First-principles data

According to r2SCAN+rVV10, scandium substituting for tantalum (Sc_Ta) in C14 TaCo₂ in P6₃/mmc (1 in 12) has a substitution energy E_sub of -0.20 eV. According to r2SCAN meta-GGA, tin substituting for indium (Sn_In) (site 2 of 4) in In₄N₃P in P3m1 (1 in 16) has a substitution energy E_sub of 0.82 eV. According to HSE06 hybrid DFT, copper substituting for cadmium (Cu_Cd) in MgCdHg₂Se₄ in I4̄2m (1 in 4) (remark: doubtful: it includes the strain energy of another functional's geometry) has a substitution energy E_sub of 1.95 eV. According to PET-OMat-S+D3(BJ) (machine-learned potential), selenium substituting for sulfur (Se_S) (3-fold site) in Bi₄As₂S₃ in P3̄m1 (1 in 12) has a substitution energy E_sub of 0.05 eV. At the OFR2 level, chromium substituting for molybdenum (Cr_Mo) (site 1 of 2) in δ-MoN in P6₃mc (1 in 16) shows a substitution energy E_sub of 0.10 eV. According to r2SCAN meta-GGA, P substituting for N in CaNiN in P42/mmc (1 in 8) has a substitution energy E_sub of 1.47 eV. According to MACE-MPA-0 (machine-learned potential), Nb substituting for Mo in Mo2GaC MAX phase in P63/mmc (1 in 16) has a substitution energy E_sub of -0.84 eV. According to DFT (PBEsol), iodine substituting for sulfur (I_S) (site 3 of 3) in enargite-type Cu₃SbS₄ (1 in 16) has a substitution energy E_sub of 0.39 eV. At the HSE06 hybrid DFT level, Sn substituting for Fe in cubic BaFeO3 in Pm-3m (1 in 8) (remark: doubtful) shows a substitution energy E_sub of -1.16 eV. At the SevenNet-0 (machine-learned potential) level, tin substituting for indium (Sn_In) in La₃Ir₈In in R3m (1 in 4) shows a substitution energy E_sub of 0.15 eV. According to r2SCAN+SOC, tungsten substituting for vanadium (W_V) in Nb₂V₃Al in R3̄m (1 in 12) (remark: doubtful: it includes the strain energy of another functional's geometry) has a substitution energy E_sub of 0.03 eV. According to HSE06 hybrid DFT, Cd substituting for Ag (10-fold site) in LaAg9Zn3 in P-1 (1 in 18) has a substitution energy E_sub of -0.08 eV. At the r2SCAN+D4 level, S substituting for O in La4Cu2O in I4/mmm (1 in 5) shows a substitution energy E_sub of 2.72 eV. According to r2SCAN meta-GGA, zirconium substituting for calcium (Zr_Ca) in Ca₂Zn₃InGa₄ in C222 (1 in 6) has a substitution energy E_sub of 1.11 eV. At the MACE-MPA-0+D3(BJ) (machine-learned potential) level, arsenic substituting for sulfur (As_S) (next to 1 Hf and 2 Zr) in HfZr₃S₄Se₄ in P3 (1 in 12) shows a substitution energy E_sub of 2.35 eV. At the DFT (PBEsol) level, Pb substituting for As (5-fold site) in La2Pd4As3Te in C222 (1 in 9) shows a substitution energy E_sub of 0.94 eV. At the DFT (PBEsol) level, Se substituting for Pb (site 1 of 2) in Pb3O4 in Pbam (1 in 12) shows a substitution energy E_sub of 1.08 eV. According to DFT (PBEsol), Zr substituting for Ti in TiIr4Zn2Ga in P4/mmm (1 in 4) has a substitution energy E_sub of 0.29 eV. At the MACE-MPA-0 (machine-learned potential) level, cadmium substituting for aluminum (Cd_Al) in Hf₃AlN in Cmcm (1 in 6) shows a substitution energy E_sub of 1.03 eV. According to r2SCAN+SOC, indium substituting for gallium (In_Ga) (next to 6 Ga, 6 Pd and 1 Pt) in PtPd₃Ga₄ in R3 (1 in 16) (remark: doubtful: it includes the strain energy of another functional's geometry) has a substitution energy E_sub of 0.45 eV. At the PET-OMat-S (machine-learned potential) level, tin substituting for arsenic (Sn_As) in Rb₅AgAs₂ in R3̄m (1 in 8) shows a substitution energy E_sub of 1.09 eV. According to MACE-MPA-0+D3(BJ) (machine-learned potential), tellurium substituting for iodine (Te_I) in Sr₂OI₂ in Ibam (1 in 12) has a substitution energy E_sub of 1.37 eV. According to DFT (PBEsol), oxygen substituting for sulfur (O_S) in Pt₂SSe in P4̄m2 (1 in 8) has a substitution energy E_sub of 0.90 eV. According to WC, Br substituting for S (site 1 of 6) in Zn4S3Se in Cm (1 in 12) (remark: doubtful: it includes the strain energy of another functional's geometry) has a substitution energy E_sub of 2.15 eV. At the MACE-MPA-0 (machine-learned potential) level, tellurium substituting for arsenic (Te_As) in Cs₂GeAs₂ in Ibam (1 in 12) shows a substitution energy E_sub of -0.68 eV. At the HSE06 hybrid DFT level, tin substituting for indium (Sn_In) in InGa₄AlP₆ in C2 (1 in 4) (remark: doubtful) shows a substitution energy E_sub of 1.80 eV. According to r2SCAN meta-GGA, hafnium substituting for copper (Hf_Cu) in chalcopyrite CuGaSe₂ (1 in 8) has a substitution energy E_sub of 1.78 eV. According to r2SCAN meta-GGA, molybdenum substituting for hafnium (Mo_Hf) in HfRhNiZn in I4̄m2 (1 in 8) has a substitution energy E_sub of 2.05 eV. According to HSE06 hybrid DFT, silver substituting for nickel (Ag_Ni) in D011 NiAl₃ (1 in 8) (remark: doubtful) has a substitution energy E_sub of 2.29 eV. At the r2SCAN+rVV10 level, ruthenium substituting for iridium (Ru_Ir) (next to 6 Ir, 4 Mg and 4 Zr) in MgZr₂Ir₃ in P4/mmm (1 in 12) shows a substitution energy E_sub of 0.38 eV. According to rev-vdW-DF2, magnesium substituting for tin (Mg_Sn) (next to 4 Au and 2 Sb) in AuSn₃Sb₂ in I4/mmm (1 in 15) (remark: doubtful: it includes the strain energy of another functional's geometry) has a substitution energy E_sub of -0.27 eV. At the DFT (PBEsol) level, Lu substituting for Sc (next to 4 As and 2 S) in Sc4As3S in Cmmm (1 in 16) shows a substitution energy E_sub of -0.03 eV.